## ordered BaTe<sub>1.5</sub>S<sub>0.5</sub> [P1]
HSE results
remark: doubtful: the gap is so narrow that the bands may be crossed or inverted
calculated band gap: 0.1 eV